Simulation summary

## Gd(OH)3 (space group P6_3/m)
DFT-r2SCAN results
theoretical density: 5.51 g/cc
E_compound − E_competing phases: -28 meV atom⁻¹
atomization energy per atom: 4.86 eV per atom
lab value: density 5.56 g/cm³

## kesterite Ag2ZnGeS4 (space group I-4)
DFT-r2SCAN results
atomic volume: 21.5 Å³ per atom

## Cu2Mg(PO4)2 (space group P-1)
r2SCAN+U results
largest atom-resolved magnetic moment: 0.74 μ_B
magnetization: 0.00 T
energy of the lowest non-ferromagnetic order relative to the ferromagnetic state: -10 meV per magnetic atom

## YAl2 (space group Fd-3m), (211) facet
DFT-r2SCAN results
surface energy σ: 1.43 J m⁻²

## BaPd2Sn (space group Pmmn)
DFT-PBEsol results
atomic volume: 25.1 Å³ per atom

## La3ScS6 (space group Pnnm)
DFT-HSE06 results
atomic volume: 23.5 Å³ per atom

## ZnCrTi(PO4)3 (space group R3c)
Boltzmann equation in r2SCAN+U results
remark: without scattering by spins
ratio of maximum to minimum directional lattice thermal conductivity at 300 K from the Boltzmann transport equation with r2SCAN+U: 1.13
r2SCAN+U BTE phonon thermal conductivity κ_ph in the direction of poorest heat conduction at 300 K: 1.97 W m⁻¹ K⁻¹
isotropically averaged lattice contribution to the thermal conductivity at 300 K (DFT+U, r2SCAN functional): 2.14 W m⁻¹ K⁻¹

## MgCu2-type GdCo2
Meep, on r2SCAN results
dense-line contrast of the mask: 93.4 %
reticle-induced offset in best focus between two pitches: 10.9 nm